La3Au3Bi2AsH3 in R3
functional: PET-MAD-S 1.6 (machine-learned potential)
C44: 31.86 GPa
Poisson's ratio from the Hill-averaged bulk and shear moduli: 0.292
speed of sound (longitudinal, polycrystalline): 3.146 km/s
shear sound speed (polycrystalline): 1.706 km/s
elastic Debye temperature θ_D: 204.8 K